We ran collision-limit rate theory on ωB97M-V//ωB97X-D3(BJ) on the gas-phase protolysis CuCl + HN(CH3)2 → Cu(N(CH3)2) + HCl (remark: this method missed its lab check on rates; no saddle was found, and the real rate may be far lower; the pair may be trapped as a complex) and found that its log₁₀ of the upper-bound fraction of reactive collisions at 100 °C (infinite-pressure limit) is -21.5, its log₁₀ of the upper-bound fraction of reactive collisions at 200 °C (infinite-pressure limit) is -17.0, its log₁₀ of the upper-bound fraction of reactive collisions at 300 °C (infinite-pressure limit) is -14.0 and its log₁₀ of the upper-bound fraction of reactive collisions at 400 °C (infinite-pressure limit) is -11.9.
When 0.463 at.% P-substituted Ge (Fd-3m, impurity density 2.0×10²⁰ cm⁻³) (regularly spaced neutral dopants, constrained to the pristine r2SCAN cell, no SO coupling, CBM assigned to the L point) is calculated with r2SCAN meta-GGA (remark: the same calculation in HSE06 missed its lab check; the band edge that is followed isn't the host's outermost in this method), the calculated ΔE$_{g}$ (undoped host, same electron density, jellium background) is -0.002 eV.
We ran r2SCAN + spin-orbit coupling on tetragonal GaMg (space group I4$_{1}$/a) (r2SCAN-optimized geometry) and found that its ballistic conductance per unit area across the (001) plane is 0.372 ×10¹⁵ S/m², its ballistic conductance per unit area across the (100) plane is 0.495 ×10¹⁵ S/m², its ballistic conductance per unit area across the (110) plane is 0.497 ×10¹⁵ S/m², its ballistic conductance per unit area across the (101) plane is 0.391 ×10¹⁵ S/m² and its ballistic conductance per unit area across the (111) plane is 0.405 ×10¹⁵ S/m².
We ran PBEsol + Landauer transport on F solute at the Rh Σ5(210)[001] STGB (fcc) (interstitial, 1.24 solute atoms/nm²) (remark: the same calculation in r2SCAN missed its lab check on pure metals' clean boundaries; may not be converged) and found that its RA_doped − RA_clean is 0.033 fΩ m², its resistance-area product is 0.351 fΩ m², its average electron reflection coefficient is 45.1 % and its area-normalized Landauer conductance is 1.286 ×10¹⁵ S/m².
We ran r2SCAN+rVV10 on adsorbed HI on bare Ru(0001) (undissociated, 0.99 molecules/nm²) (remark: at best metastable, as a reacted form is lower in r2SCAN+rVV10) and found that its shortest bond length between an I atom of the adsorbate and an Ru atom of the surface is 2.67 Å and its largest change in d(I–H) from the free to the adsorbed molecule is 0.041 Å.
We ran RPBE on S substituting for Si at the coincidence interface of tetragonal WSi2(110) with Si-terminated 3C-SiC(111) (interfacial solute density of one atom per 0.71 nm², 4:9 surface cells in coincidence at 0.2°, SiC side strained by -1.7% and -2.5%) (remark: the same calculation in r2SCAN missed its lab check; an idealized interface, with no sites tried inside the SiC) and found that its Δ(2γ_int) per solute atom in the Rice-Wang model, solute on the WSi$_{2}$ fracture surface (negative = embrittling) is -0.53 eV.
When an H atom (neighbours Zn at 1.69 Å (which has 3 O), In at 2.00 Å (4 O); nearest O at 2.72 and 2.73 Å) at an O vacancy holding one H (charge +1; as H on metal; the missing O was bonded to 1 In, 1 Ga and 1 Zn; nearest metals In at 1.7 Å, Ga at 2.1 Å, Zn at 2.2 Å, Zn at 2.8 Å and Ga at 3.0 Å) in amorphous InGaZnO4 (cooled at 3 K/ps) is calculated with r2SCAN meta-GGA (remark: such values missed their lab check, which had only other elements; a learned potential made the glass; the sign means little, as η is near 1), the ²H quadrupolar coupling constant (C_Q) is -0.035 MHz and the quadrupole asymmetry parameter η is 0.94.
When the initial uptake of tricarbonyl(trimethylenemethane)ruthenium after the inhibitor (dimethylamino)trimethylsilane (100 Pa; a layer with a one-molecule gap in each cell wherever it stays) on clean W(110) compared with amorphous SiO$_{2}$ with an OH density of 4.1 nm⁻² (gas-phase precursor at a pressure of 10 Pa) is calculated with transition-state theory on r2SCAN+rVV10 (no better than guessing on published processes) (remark: this method missed its lab check on sticking probabilities; first steps on ideal surfaces, not a film's selectivity; one patch of a glass that a learned potential made; the limits are for a further step that takes 1 s or no time; the reference surface relaxed to a lower form; the slab has a lower form; this approach missed its lab check on selectivity; uptake on SiO2 is rough; uptake on W(110) may be too high), the lower bound on the base-10 logarithm of the uptake rate on W(110) relative to SiO$_{2}$ at 250 °C is 15.7 and the upper bound of log_10(r_W(110)/r_SiO$_{2}$), r = uptake rate, at 250 °C is 17.4.
When a free-standing (100) film of 8 cation layers cut from tetragonal (P42/nmc) ZrO2 (indexed on a 3.6 × 3.6 × 5.2 Å cell, with 4 H2O taken up on each face per 37 Å² cell) is calculated with r2SCAN+rVV10 (remark: not checked against measurements; some molecules are loosely bound and turn easily; sensitive to the arrangement of H; the k-mesh can miss a band edge), the IP (average of both sides) is 7.39 eV, the mean of the top- and bottom-surface EAs is 2.69 eV and the calculated VBM–CBM gap (counting any surface states) is 4.7 eV.
When gaseous Pt(O2CH)2 (name: bis(formato)platinum) is calculated with binary-encounter-Bethe (BEB) theory on Hartree-Fock orbitals with an ωB97M-V threshold (remark: not checked against measurements; Hartree-Fock's electronic state may differ from DFT's), the Maxwell-averaged electron ionisation rate coefficient ⟨σv⟩ at T$_{e}$ = 2 eV is 1.9e-16 m³/s, the Maxwell-averaged electron ionisation rate coefficient ⟨σv⟩ at T$_{e}$ = 3 eV is 1.7e-15 m³/s, the Maxwell-averaged electron ionisation rate coefficient ⟨σv⟩ at T$_{e}$ = 5 eV is 1.3e-14 m³/s and the Maxwell-averaged electron ionisation rate coefficient ⟨σv⟩ at T$_{e}$ = 10 eV is 7.7e-14 m³/s.
When an O atom (bonded to 4 In at 2.11 to 2.28 Å) in amorphous ternary oxide containing indium and gallium in a mole ratio of 3 to 1 (defect-free quenched configuration #4) is calculated with HSE06 on r2SCAN geometries (remark: such values missed their lab check; a learned potential made the glass), the C_Q(¹⁷O) is -2.08 MHz.
When interstitial O (O$_{\mathrm{i}}$) in m-hafnium oxide (N↑ − N↓ equivalent to 0 μB at q = 0 and 1 μB at q = -1) is calculated with r2SCAN meta-GGA (remark: one charge is never the lowest (negative U)), the total mass-weighted distortion ΔQ (0/-1) is 6.80 amu^½ Å and the largest atomic displacement between the 0 and -1 charge states is 1.00 Å.